* BiS$_{2}$ (space group C2/m): r²SCAN+rVV10 and r²SCAN electron polaron mass 0.51 m_e
* YSiS$_{3}$ (space group P2$_{1}$/c): r²SCAN electron polaron mass 4.2 m_e
* Pt$_{3}$CaO$_{6}$ (space group Cmmm): r²SCAN electron polaron mass 2.7 m_e
* monoclinic AlNbO4 (space group C2/m): r²SCAN electron polaron mass 4.5 m_e
* wolframite-type NbScO$_{4}$ (space group P2/c): r²SCAN electron polaron mass 5.1 m_e
* Ba2GaSbS5 (space group Pnma): r²SCAN+rVV10 and r²SCAN electron polaron mass 0.81 m_e
* monoclinic CrPbO$_{4}$: r²SCAN electron polaron mass 3.2 m_e
* SnICl (space group Pnma): r²SCAN+rVV10 and r²SCAN electron polaron mass 1.4 m_e
* Cs5SiP3 (space group Pnma): r²SCAN+rVV10 and r²SCAN electron polaron mass 3.3 m_e
* Y$_{2}$O$_{5}$C (space group Cmcm): r²SCAN electron polaron mass 2.6 m_e
* La2Te4O11 (space group C2/c): r²SCAN electron polaron mass 7.6 m_e, hole polaron mass 7.2 m_e
* CaSiN2 (space group I-42d): r²SCAN electron polaron mass 2.9 m_e
* AlCoMnTa (space group F$\bar{4}$3m): r²SCAN electron polaron mass 1.5 m_e
* edgarbaileyite (Hg$_{6}$Si$_{2}$O$_{7}$): r²SCAN electron polaron mass 1.0 m_e
* Al$_{3}$InTe$_{4}$ (space group P6$_{3}$mc): r²SCAN+rVV10 and r²SCAN electron polaron mass 0.42 m_e
* Ti$_{3}$MgLa$_{2}$Ca$_{2}$O$_{12}$ (space group P1): r²SCAN electron polaron mass 3.0 m_e
* SrBiO3 (space group R3): r²SCAN electron polaron mass 9.6 m_e
* Li$_{2}$B$_{10}$H$_{10}$ (space group P6$_{4}$22): r²SCAN electron polaron mass 5.5 m_e
* Pd(SO4)2 (space group C2/m): r²SCAN+rVV10 and r²SCAN electron polaron mass 6.5 m_e
* ZnTiTeO6 (space group P-31c): r²SCAN electron polaron mass 2.2 m_e
* HfFeIrAl (space group F-43m): r²SCAN electron polaron mass 0.59 m_e
* Bi$_{12}$SiO$_{20}$ (space group I23): r²SCAN electron polaron mass 1.4 m_e
* PbAlO(BO3) (space group Pnma): r²SCAN electron polaron mass 1.6 m_e
* SiTe$_{2}$ (space group I$\bar{4}$2d): r²SCAN+rVV10 and r²SCAN electron polaron mass 0.50 m_e